| formula | symmetry | case | method | remark | result |
|---|---|---|---|---|---|
| CuNiCo2 | P3m1 | - | hybrid DFT (HSE06) | - | net moment 1.1 μB per atom |
| ordered In0.2Al0.8P0.2As0.8 | Imm2 | neutral hydrogen interstitial, 50-atom cell | hybrid DFT (HSE06) | - | calculated widest gap near the Fermi level 1.824 eV; calculated gap between filled and empty levels 0.000 eV |
| Bi2Ga | I4/mmm | (110) surface plane, 13.2 Å film | r2SCAN+SOC | doubtful: it includes the strain energy of another functional's geometry | surface energy 0.3 J/m² |
| Pt7V | I4/mmm | - | PET-OMat-S (machine-learned potential) | - | elastic constant C44 93.69 GPa; Poisson's ratio (Hill average) 0.364; longitudinal speed of sound in a polycrystal 4.159 km/s; transverse speed of sound in a polycrystal 1.921 km/s; elastic Debye temperature 259.6 K |
| PbNiNa2O4 | P2/m | fluorine substitutional on oxygen (next to 3 Na, 2 Ni and 1 Pb), 25% F | optB86b-vdW | - | net spin moment of the cell 0.926 μB; largest spin moment on one atom 0.310 μB |
| InFrO2 | I-42d | neutral indium vacancy, 32-atom cell, from the pure elements | r2SCAN+D3(BJ) | doubtful: it includes the strain energy of another functional's geometry | defect formation energy 8.5 eV |
| Pt5Fe | C2/m | - | DFT (PBEsol) | - | volume 15 Å³ per atom |
| Heusler AlPd2Ti | Fm-3m | (110) surface plane, 15.3 Å film | SOGGA | doubtful: it includes the strain energy of another functional's geometry | surface energy 1.8 J/m² |
| SnIn2Cu6Pd6 | C2/m | - | PET-MAD-S 1.6 (machine-learned potential) | - | volume 15 Å³ per atom |
| ordered Mg0.5Zn0.125Cd0.375S | P1 | - | DFT (r2SCAN) | - | hole mass (harmonic mean over directions) 0.594 m_e; energy of mixing from MgCdS2 and MgZnS2 in the Cm structure 2.285 meV/atom |
| Ga2BP3 | Cm | (010) surface plane, 10.9 Å film | HISS | - | calculated band gap 1.2 eV |
| CoRu5W2 | Amm2 | tantalum substitutional on tungsten (site 1 of 2), 1 in 8 | hybrid DFT (HSE06) | - | density of states within about 0.4 eV of the Fermi level 0.674 states/eV per atom |
| Al3PtCo2 | P4/mmm | (110) surface plane, 7.9 Å film | PBEsol+DMFT | - | calculated band gap 0.0 eV |
| AuMgBa | P4/nmm | (101) surface plane, 11.9 Å film | hybrid DFT (HSE06) | - | work function 3.3 eV |
| ZnNiCaSr | R3m | - | DFT (PBEsol) | doubtful | mean Fermi velocity 3.996 10⁵ m/s |
| TiMo3W2PtAl | Pm | - | DFT (r2SCAN) | - | mean distance from Mo to its 14 nearest neighbours 2.896 Å; mean distance from W to its 14 nearest neighbours 2.892 Å |
| GaZnTi2 | P4/mmm | neutral zinc vacancy, 32-atom cell | DFT (r2SCAN) | - | density of states within about 0.4 eV of the Fermi level 0.837 states/eV per atom |
| Al3Ga4N3P4 | Cm | carbon substitutional on nitrogen (next to 4 Al), 1 in 9 | DFT (PBEsol) | - | calculated gap between filled and empty levels 0.000 eV |
| InLa8Mg2 | C2/m | (001) surface plane, 22.8 Å film | r2SCAN+SOC | - | density of states within about 0.2 eV of the Fermi level 1.102 states/eV per atom |
| ordered In0.6Al0.4Sb | R3m | tin substitutional on aluminum (site 2 of 2), 1 in 8 | TASK | - | calculated widest gap near the Fermi level 0.372 eV; calculated gap between filled and empty levels 0.000 eV |
| GaNi2Y | P6_3/mmc | - | DFT (LDA) | - | calculated band gap 0.0 eV |
| AuLaN | P4/nmm | (100) surface plane, 5.5 Å film | DFT (r2SCAN) | - | density of states within about 0.2 eV of the Fermi level 0.256 states/eV per atom |
| Ta2NbAsP2 | Amm2 | (010) surface, 5.0 Å film | PBEsol+DMFT | - | largest lasting moment of a d shell in the paramagnet 0.102 μB; largest instantaneous moment of a d shell 1.686 μB; mass enhancement of the quasiparticles 1.020 |
| Co2ErSi2 | I4/mmm | - | HISS | - | net moment 0.6 μB per atom |
| SnZnCu2S4 | I-42m | tungsten substitutional on tin, 1 in 5 | DFT (PBEsol) | - | substitution energy 1.4 eV |
| ordered GaP0.125As0.875 | I-42m | lead substitutional on gallium (next to 3 As and 1 P), 1 in 16 | SCAN+rVV10 | doubtful: it includes the strain energy of another functional's geometry | substitution energy 1.9 eV |
| La4CuZn | P4/mmm | (110) surface, 10.5 Å film | DFT (r2SCAN) | - | mean distance to the nearest neighbour 3.074 Å; distance between the film's outermost nuclei 8.008 Å; shortest distance between two atoms 2.964 Å |
| Pd2PtTe3Se3 | R3 | two-dimensional (2D) nanosheet, 2 layers | rVV10 | doubtful | density of states within about 0.2 eV of the Fermi level 0.331 states/eV per atom |
| Y2SiGeO7 | P4_3 | - | LAK | doubtful: it includes the strain energy of another functional's geometry | energy of formation -3.2 eV per atom |
| Zn3Ca2Sr | P4/mmm | (110) surface plane, 10.4 Å film | DFT (PBEsol) | - | work function 3.0 eV |
| Mg6SiO8 | Fm-3m | gold substitutional on magnesium, 1 in 12 | DFT (r2SCAN) | - | mean distance from the doped site to its 6 nearest neighbours 2.249 Å; change in volume per atom 4.663 % |
| Pd2RuTa | P4/mmm | nickel substitutional on ruthenium, 1 in 8 | hybrid DFT (HSE06) | doubtful: it includes the strain energy of another functional's geometry | substitution energy -0.3 eV |